Simulation summary

Q: What does PBEsol Born charges give for the cell's unreacted Si-H bonds (4, held in place) around the step Si-H* + SiCl4 → Si-SiCl3* + HCl on hydrogen-terminated silicon (100)-(2×1) with one hydrogen atom at each end of every dimer (simulation cell of 1.2 nm²) (remark: not checked against measurements; rough, from few k-points)?
A: The summed infrared intensity of their stretches (before the step, field normal to the surface) is 54 km/mol.